Computed values

| formula | space group | theory | remark | result |
|---|---|---|---|---|
| monoclinic Ga5Pd13 | C2/m | r2SCAN | - | average Bader volume of Pd 15.9 Å3; average Bader volume of Ga 11.5 Å3 |
| ZrCuZn | P-62m | r2SCAN | - | resistivity–mean free path product along the worst axis 44.4 ×10⁻¹⁶ Ω m² |
| C40H32N2O4 | P-1 | r²SCAN+rVV10 | - | E above hull 249 meV per atom; cohesive energy (E_coh) 5.21 eV/atom; ρ 1.37 g/cc |
| CsBaUCl6 | P-31c | r²SCAN+U | - | n(Cs 5p) per atom summed over filled states 6.0; occupied Cs 5p band centre relative to the VBM -8.91 eV; n(Ba 5p) per atom summed over filled states 6.0; occupied Ba 5p band centre relative to the VBM -13.49 eV; n(U 6d) per atom summed over filled states 1.6; n(U 5f) per atom summed over filled states 3.2 |
| Rb2GeSb2 | Ibam | r²SCAN+rVV10 | - | volume 39.5 Å³ per atom |
| double perovskite Ba2O6RuYb | - | HSE06 | - | computed bandgap 2.19 eV |
| rhombohedral BiHo6O12 | R-3 | r2SCAN | - | net spin magnetisation M_spin of the non-4f electrons with SOC 0.99 μB per formula unit |
| monoclinic Ge3Mg2Ni2 | C2/m | r2SCAN | - | imaginary part of the interband dielectric function at 0.5 eV 51; imaginary part of the interband dielectric function at 0.75 eV 51; imaginary part of the interband dielectric function at 1 eV 31; imaginary part of the interband dielectric function at 1.25 eV 21; imaginary part of the interband dielectric function at 1.5 eV 19; imaginary part of the interband dielectric function at 2 eV 19 |
| AgInGa2 | P21/m | r2SCAN | - | L* (CIELAB colour) 90; a* coordinate in CIELAB color space -1; b* -1; C* 1 |
| orthorhombic BrI5Ru2 | Amm2 | r²SCAN+rVV10 | - | computed band gap including spin-orbit coupling 0.07 eV |
| tetragonal Mn5Nb4Sc | P4/mmm | r2SCAN | - | n(Sc 3d) per atom summed over filled states 2.0; Sc 3d-band center vs. E_F (occupied states) -1.32 eV; n(Nb 4d) per atom summed over filled states 4.3; Nb 4d-band center vs. E_F (occupied states) -2.73 eV; n(Mn 3d) per atom summed over filled states 5.8; Mn 3d-band center vs. E_F (occupied states) -2.26 eV |
| orthorhombic Al2Bi3Rb3 | Cmcm | r²SCAN shifted to the HSE06 gap with spin–orbit coupling | - | static refractive index n(0) 3.23; high-frequency dielectric constant 10.4; index of refraction at 589 nm 3.26; long-wavelength refractive-index anisotropy 0.931; birefringence Δn at 589 nm 0.266; threshold energy for direct absorption of 1 per micrometer 0.84 eV |
| orthorhombic AsCoMo | Pnma | r2SCAN | - | resistivity–mean free path product along the worst axis 43.5 ×10⁻¹⁶ Ω m²; spin polarization of the current 53 % |
| orthorhombic PdRhSr2Zn | Imm2 | r2SCAN | - | modulus of rigidity 26.8 GPa; E-modulus 69.9 GPa; lateral contraction ratio ν 0.30; ρ 6.44 g/cc; bulk modulus 59.0 GPa; universal anisotropy index A^U 0.39 |
| tetragonal F14K5Ti3 | P4/mnc | r²SCAN+U | - | average electron effective mass 47.00 mₑ |
| C3H5CdNO2S | P212121 | r²SCAN+rVV10 | - | first-order pressure coefficient of the electronic gap 52.4 meV/GPa; computed band gap volume deformation potential -1.86 eV; computed volume deformation potential of the minimum direct band gap -1.15 eV; bulk modulus 35.5 GPa |
| CeN | Fm-3m | r2SCAN | - | unscreened free-carrier plasma energy ħω_p 3.29 eV; lowest volume plasmon energy E_p 12.80 eV; solar-weighted absorptance of an optically thick sample 64 %; visible transmittance T_vis at a film thickness of 10 nm 54 %; average interband ε₂ between 800 and 2500 nm 10 |
| monoclinic Co2Fe8Ge | C2/m | r2SCAN | - | logarithmic volume derivative of the magnetic moment 0.59; bulk modulus 167 GPa |
| RuPt2 | Immm | r2SCAN | - | absorption cross section per unit volume of a small sphere in water from 400 to 700 nm 7.7 μm²/μm³; absorption cross section per unit volume of a small sphere in water from 700 to 1350 nm 2.0 μm²/μm³ |
| orthorhombic Ir3Sc2Zr | Cmmm | r2SCAN | - | Sc 3d projected DOS at the Fermi level (states/eV per Sc atom) 0.27; Zr 4d projected DOS at the Fermi level (states/eV per Zr atom) 0.34; Ir 5d projected DOS at the Fermi level (states/eV per Ir atom) 0.25 |
| MgRhAgIn | F-43m | r2SCAN | - | unscreened plasma frequency 6.99 eV; root-mean-square Fermi velocity 8.69 ×10⁵ m/s; figure of merit ρ_0λ 9.06 ×10⁻¹⁶ Ω m² |
| BaPdMoO6 | P312 | HSE06 | - | computed bandgap 2.86 eV |
| triclinic CoMn5O24P6 | P1 | r²SCAN+U | - | elastic constant C11 214 GPa; elastic constant C12 100 GPa; elastic constant C13 114 GPa; elastic constant C22 235 GPa; elastic constant C23 90.6 GPa; elastic constant C33 194 GPa |
| BiTi4N2S | P-6m2 | r2SCAN | - | resistivity–mean free path product along the worst axis 21.9 ×10⁻¹⁶ Ω m² |
| triclinic C2H12F6N6Zr | P-1 | r²SCAN+rVV10 | - | n(H 1s) per atom summed over filled states 0.5; occupied H 1s band centre relative to the VBM -7.18 eV; n(F 2p) per atom summed over filled states 5.6; occupied F 2p band centre relative to the VBM -3.16 eV |
| triclinic C22H18CuLu2N2O18 | P-1 | r²SCAN+rVV10 | - | elastic constant C44 11.7 GPa; elastic constant C55 18.5 GPa; elastic constant C66 14.6 GPa; elastic constant C14 -0.6 GPa; elastic constant C15 12.0 GPa; elastic constant C16 6.6 GPa |
| hexagonal BiC2Hf4Zn | P-6m2 | r2SCAN | - | unscreened free-carrier plasma energy ħω_p 4.26 eV; minimum unscreened plasma energy over polarizations 2.20 eV; lowest volume plasmon energy E_p 17.74 eV; localized surface plasmon resonance quality factor −ε_1/ε_2 at 633 nm 0.42; solar-weighted absorptance of an optically thick sample 41 %; visible transmittance T_vis at a film thickness of 10 nm 33 % |
| monoclinic Bi2O16Te2W3 | C2/c | r2SCAN | - | DOS effective mass m_d* of the conduction band 9.1 mₑ; electron effective density of states (Nc) at room temperature 6.9e+20 per cm³; gap to the next-higher conduction band 0.00 eV; hole effective mass m_h* 6.2 mₑ; density-of-states mass m_d* for holes 6.7 mₑ; effective density of states for holes at room temperature 4.4e+20 per cm³ |
| monoclinic As2Au4Ba | C2/m | r²SCAN+rVV10 | elastically unstable | elastic constant C11 104 GPa; elastic constant C12 24.6 GPa; elastic constant C13 45.5 GPa; elastic constant C22 83.2 GPa; elastic constant C23 38.3 GPa; elastic constant C33 81.0 GPa |
| orthorhombic Au2O10Se3 | Cmc2_1 | r²SCAN+rVV10 | - | average Bader charge of Au 1.33 e; average Bader charge of Se 2.37 e; average Bader charge of O -0.98 e |
| orthorhombic Cl8CoLi5 | Cmmm | HSE06 | - | computed bandgap 3.63 eV |
| tokyoite (Ba2HMnO9V2) | - | r²SCAN+U | - | computed bandgap 1.00 eV |